| crystal | space group | functional | remark | computed band gap with SOC [eV] |
|---|---|---|---|---|
| Sc2ZrOs3Si3 | #38 | r2SCAN | - | 0.00 |
| Y3IrZn3 | #12 | r2SCAN | - | 0.00 |
| CaScPt2Zn | #119 | r2SCAN | - | 0.00 |
| Y2Co2SnGeC | #8 | r2SCAN | - | 0.00 |
| Rh3Sb | #221 | HSE06 | - | 0.00 |
| Li4TmY3Te8 | #166 | HSE06 | 4f levels left out | 1.30 |
| Ra2YIrO6 | Fm-3m | r2SCAN | - | 0.00 |
| In3SbSe2 | #139 | HSE06 | - | 0.00 |